Computed values

[r2SCAN+rVV10] MgCrO4·5H2O in P-1, triclinic: DOS effective mass md* of the conduction band = 14 m₀, effective density of states at the conduction band edge at 300 K = 1.3e+21 cm^-3, energy separation to the next conduction band = 0.01 eV, mh* = 25 m₀, m*_DOS,h = 12 m₀, effective density of states in the valence band at 300 K = 1.1e+21 cm^-3
[r2SCAN] Ba3Mg4Ge4 in Immm, orthorhombic: resistivity × MFP, worst axis = 996 ×10⁻¹⁶ Ω m²
[r2SCAN] Cu3As (copper(I) arsenide) in Pm-3m, cubic: average volume of copper atoms by Bader partitioning = 11.4 Å^3, average volume of arsenic atoms by Bader partitioning = 16.7 Å^3
[r2SCAN+rVV10] Cs4KCuSb2 in R-3m, rhombohedral, recoil-free γ-ray resonance absorption by antimony-121: antimony isomer shift referenced to InSb = 0.93 mm/s, Sb Mössbauer quadrupole coupling constant e²qQ = 0.00 mm/s
[r2SCAN] Li5ThO5 in C2/m, monoclinic: N_6d(EF) of Th in states/(eV·Th atom) = 0.011, N_5f(EF) of Th in states/(eV·Th atom) = 0.20, N_2p(EF) of O in states/(eV·O atom) = 0.44
[r2SCAN] LaZn3P3 in P63/m, hexagonal: in-plane (ab) electron effective mass = 0.49 m₀, effective electron mass in the c direction = 0.41 m₀
[r2SCAN] TiPt6Ga in P4/mmm, tetragonal: N(EF) including spin-orbit coupling = 0.47 per eV per atom
[r2SCAN] CsB7O10(OH)2 in C2/c, monoclinic: bulk modulus divided by modulus of rigidity = 2.31, longitudinal sound velocity vL = 4.70 km s⁻¹, transverse sound velocity = 2.46 km s⁻¹, average elastic wave velocity vm = 2.76 km s⁻¹, TD = 361 K, minimum lattice thermal conductivity = 1.0 W m-1 K-1
[r2SCAN] CuNiCo4S8 in F-43m: average volume per atom = 14.8 Å³ per atom
[r2SCAN] Ba3V2O3S4 in P63, hexagonal: spontaneous magnetization = 0.087 T
[r2SCAN+rVV10] CaLaSe2 in I41/amd, tetragonal: resistivity × MFP, worst axis = 31.4 ×10⁻¹⁶ Ω m²
[r2SCAN] Sb2P5O16 in Pc: net magnetization = 0.04 Bohr magnetons per atom